At the DFT (r2SCAN) level, Ir incorporated on the Ga sublattice in 3C-GaP (ground-state structure at each charge state q) (remark: the spin is unsure; not checked against measurements) shows a principal value of the isotropic elastic dipole tensor, P, for q = -1 and EF = E_VBM (positive = expansive) of -1.7 eV.